RuRh3Al4 (No. 123) by PBEsol -> energy of formation -1.02 eV/atom
Sc3PdNi2 (No. 123) by PBEsol -> energy of formation -0.63 eV/atom
Cr2Rh2CoNi (No. 6) by PBEsol -> energy of formation -0.05 eV/atom
MgHg2ZnTe4 (No. 160), R3m chemical order, 10% hetero-pairs by PET-MAD-S 1.6+D3(BJ) (machine-learned potential) -> energy of formation -0.49 eV/atom
MnFe2PtNi2 (No. 10) by AM05 (remark: doubtful: it includes the strain energy of another functional's geometry) -> energy of formation -0.04 eV/atom
Pb5Bi2OSe (P4/mmm) by LDA (remark: doubtful: it includes the strain energy of another functional's geometry) -> energy of formation -0.25 eV/atom
Ag6Cu (No. 148) by MACE-MPA-0 (machine-learned potential) -> energy of formation 0.05 eV/atom
InAl2P2Bi (No. 44) by r2SCAN -> energy of formation -0.34 eV/atom
Y3PdCd2 (No. 164) by MACE-MPA-0 (machine-learned potential) -> energy of formation -0.50 eV/atom
ZrNi2Si2 (No. 139) by r2SCAN -> energy of formation -0.85 eV/atom
Na2InBO4 (I-4) by SevenNet-l3i5 (machine-learned potential) -> energy of formation -1.83 eV/atom
OsIn3 (No. 136) by N12 (remark: doubtful: it includes the strain energy of another functional's geometry) -> energy of formation 0.03 eV/atom
Hf5Ni4Ge (P4/mmm) by LDA (remark: doubtful: it includes the strain energy of another functional's geometry) -> energy of formation -0.44 eV/atom
PtSn3S6Se2 (No. 5) by r2SCAN (remark: doubtful: it includes the strain energy of another functional's geometry) -> energy of formation -0.49 eV/atom
CaMgF4 (No. 63) by vdW-DF2 -> energy of formation -4.10 eV/atom
Hf4NbC3N2 (No. 166) by OFR2 (remark: doubtful: it includes the strain energy of another functional's geometry) -> energy of formation -1.46 eV/atom
LiAgScAlS4 (No. 82) by r2SCAN -> energy of formation -1.40 eV/atom
Na2MoOCl5 (No. 107) by r2SCAN -> energy of formation -1.61 eV/atom
CSe2 (No. 64) by r2SCAN+D3(BJ) -> energy of formation 0.66 eV/atom
C12H14Cl2P2O8 (No. 2) by LDA (remark: doubtful: it includes the strain energy of another functional's geometry) -> energy of formation -0.14 eV/atom
TiTe2 (No. 205) by PET-OMat-S (machine-learned potential) (remark: doubtful: it includes the strain energy of another functional's geometry) -> energy of formation -0.41 eV/atom; vs measured: TiTe2 (P-3m1): formation enthalpy = -0.736 eV/atom
AgTl5 (No. 123) by PET-OMAD-S (machine-learned potential) -> energy of formation 0.04 eV/atom
Co3Ag2Cu2 (C2/m) by PBEsol -> energy of formation 0.20 eV/atom
KCuBi2O2Se2 (No. 115) by LAK -> energy of formation -0.68 eV/atom